First-principles data

LC-ωPBE-D3(BJ)/SMD//B3LYP-D4 predicts that the Ge–H bond-breaking reaction between HCl and the GeH(GeH<sub>3</sub>)<sub>2</sub>–H cluster model of Ge in water (3 further explicit waters, etchant at 1 mol/L, its parts already together, direct path with no adduct) (remark: this method missed its lab check; ωB97M-V's barriers for Ge and SiGe are far above those from measured etch rates) has a Δ‡G at 25 °C (greatest increase from the reactants or any preceding local minimum) of 119.8 kJ mol⁻¹ and a common logarithm of the transition-state theory (TST) rate per bond per second with 1 molar pre-associated etchant at 25 °C of -8.2.
rev-vdW-DF2 predicts that the surface reaction CHNH<sub>2</sub>(a) → NH<sub>2</sub>(a) + CH(a) on NiSi(010) terminated by both Ni and Si atoms (cell with b < a < c) has a d<sub>TS</sub>(C-N), breaking bond of 2.22 Å, an abs(ν<sub>imag</sub>) at the TS, rigid slab of 289 cm-1, a net charge on the adsorbate at the saddle point (Bader partitioning) of -1.40 e and an E<sub>ZPE</sub>(TS) − E<sub>ZPE</sub>(IS) of -0.13 eV.
r2SCAN+rVV10 predicts that the reaction Hf(NEtMe)4 → C12H31HfN4* + H* (by C-H scission; Hf(NEtMe)4 = tetrakis(ethylmethylamido)hafnium) at a full inhibitor layer of (dimethylamino)trimethylsilane (bound by SiMe3(NMe2) → SiC5H14N* + ½ H2; 2.0 per nm²) on bare (110) face of tungsten (1.48 nm² cell) (remark: the inhibitors move aside, over an unknown barrier) has a net Bader charge of the reacting W atom at the TS of 0.26 e, a net Bader charge of the reacting C atom at the TS of -0.25 e and a net Bader charge of the reacting H atom at the TS of -0.15 e.
TASK on r2SCAN geometries predicts that F-43m InAs with [Si_In] = 1.1×10²¹ cm⁻³ (6.25% of In sites) (periodic array of neutral dopants, at the undoped r2SCAN+rVV10 lattice, no spin-orbit coupling) (remark: not checked against measurements) has a ratio of free-electron concentration to dopant concentration of 1.
scalar-relativistic Hartree-Fock predicts that the isolated neutral Cl–Mo diatomic system (lowest electronic state found, relative to the separate atoms) (remark: not checked against measurements) has a pair potential V(r) at r = 2 Å of -1.063 eV.
HSE06 ΔSCF on r2SCAN+rVV10 geometries gives an N atom (in ClH7HfN3Si; bonded to 2 H and Hf; accepting an H bond from N) of the adsorbed product of the step Hf-N-H* + SiH2Cl2 → Hf-N-SiH2Cl* + HCl (earlier: HfCl4 binds at N-H and loses Cl as HCl, then NH3 replaces the grafted group's Cl with NH2, releasing HCl (three times)) on β-Si<sub>3</sub>N<sub>4</sub>(0001) slab terminated by 6.0 NH<sub>2</sub> and 6.0 NH per square nanometer of surface (coverage 0.67 per nm²) (remark: its lab check passed, but had no case like this; the product may have lower forms) a N 1s core ionization energy (relative to the vacuum level of the surface with no adsorbate, calibrated using one experimental peak) of 401.25 eV and a N 1s binding energy shift relative to the substrate peak of 0.81 eV.
RPBE gives a single Ru adatom on one layer of pseudomorphic Ni on Co(0001) (remark: the added element's arrangement is assumed) a shortest distance to an Ni atom at the most stable adsorption site of 2.37 Å, a vertical distance above the outermost atom of the clean surface, at the minimum-energy site of 1.84 Å, a Bader charge in the ground-state adsorption site of 0.01 e, an unsigned Hirshfeld spin moment of the adatom in its ground-state adsorption site of 2.38 Bohr magnetons and an energy in the hcp hollow less that in the fcc hollow of -0.083 eV.
RPBE on r2SCAN+rVV10 geometries gives single Ca adatom on a free-standing pristine 1T-PtSe<sub>2</sub> monolayer (remark: the same calculation in r2SCAN+rVV10 missed its lab check) a binding energy at the global-minimum site with respect to the free atom, positive if bound of 1.90 eV.
ωB97M(2)//PBE0-D3(BJ) predicts that the gas-phase reaction SiHCl3 → SiCl2 + HCl has a ΔH(298 K) of reaction of 227.3 kJ mol⁻¹.
PBE0-D3(BJ)//ωB97X-D3(BJ) gives the gas-phase electron-impact dissociative ionization CF<sub>3</sub>SH + e⁻ → CF<sub>3</sub>S⁺ (rearranged) + H + 2e⁻ (parent molecule: trifluoromethanethiol) (remark: not checked against measurements) a 0 K thermochemical threshold energy of 13.10 eV.
r2SCAN+rVV10 predicts that antipolar orthorhombic (Pbca) ZrO<sub>2</sub> co-doped with 6.25 cat.% Lu and 6.25 cat.% Nb (stress-free, one quasi-random Zr28Lu2Nb2O64 cell) has an O effective coordination number of 3.4 and a mean bond length at O sites of 2.142 Å.
transition-state theory on r2SCAN+rVV10 gives bis(ethylcyclopentadienyl)ruthenium adsorbed on a full inhibitor layer of acetic acid (bound by AcOH + OH* → C2H3O2* + H2O; 3.9 per nm²), less one molecule per cell, on a-Ta<sub>2</sub>O<sub>5</sub> (4.7 OH/nm²) (1.27 nm² cell) (remark: not checked against measurements; one patch of a glass that a learned potential made; the slab has a lower form; with estimated vibrations) an activation energy for molecular desorption from the Arrhenius equation at 250 °C of 1.30 eV, a log10 of the prefactor of molecular desorption in s⁻¹ at 250 °C of 18.2, a log10[k<sub>des</sub>,mol (s⁻¹)] at 150 °C of 2.7, a log10[k<sub>des</sub>,mol (s⁻¹)] at 250 °C of 5.7 and a log10[k<sub>des</sub>,mol (s⁻¹)] at 350 °C of 7.7.
PBEsol at r2SCAN's lattice predicts that the complex formed by Ti substituting for Si and an O interstitial defect in 4H-silicon carbide (4H polytype, charge -2, Cs symmetry, atom: the defect's O, with 3 Si and 1 Ti as neighbours) has an Einstein wavenumber ν̃_E in the stiffest direction with the remaining atoms held fixed of 658 cm-1.
scalar-relativistic CCSD(T) gives the isolated neutral Sc–Nb diatomic system (lowest electronic state found, relative to the separate atoms) (remark: not checked against measurements) a pair potential V(r) at r = 1.5 Å of 9.210 eV, a pair potential V(r) at r = 1.6 Å of 4.501 eV and a pair potential V(r) at r = 1.8 Å of 0.109 eV.
r2SCAN+rVV10 gives the etch step (*O)SiF3 + HCl(g) + H2O(g) → *OH + H2O(g) + SiClF3(g) (HCl breaking the last Si-O back bond, with H2O as the proton's relay; once the site has reacted with 1 HF) on hydroxylated α-quartz SiO<sub>2</sub>(0001) (9.7 geminal silanols/nm²) (1.44 nm² cell) (remark: not checked against measurements; a proton is already shared or passed in the adsorbed state) a pre-reaction coadsorption energy of the two molecules (negative values indicate binding) of -1.10 eV.
HSE06 gives interstitial O in a non-crystalline In-Ga-Zn mixed oxide (In:Ga:Zn = 2:1:1 by moles of metal) (remark: a learned potential made the glass; not checked against measurements, and a related check on crystals missed) a σ of ε(0/-2) over sites of 0.21 eV and a site-to-site spread (1σ) in the (0/-2) defect level position above E<sub>v</sub> of 0.20 eV.